Calculated properties

crystal  functional  remark  200 °C forward rate constant, log10(k/s⁻¹)  300 °C forward rate constant, log10(k/s⁻¹)  400 °C forward rate constant, log10(k/s⁻¹)  300 °C reverse rate constant per site at unit coverages, log10(k/s⁻¹)
elementary step CCHCHCC(CHC)CHO* + * → CCHCCHO* + CCHCHC* on Ru(10-15)  harmonic transition-state theory on r²SCAN+rVV10//rev-vdW-DF2  the same calculation in rev-vdW-DF2 missed its lab check on barriers  7.6  8.6  9.3  1.2
CH$_2$CH(C)O* → CHCH(C)O* + H* on Mo(111)  harmonic transition-state theory on r²SCAN+rVV10//rev-vdW-DF2  the same calculation in rev-vdW-DF2 missed its lab check on barriers  6.4  7.5  8.3  3.1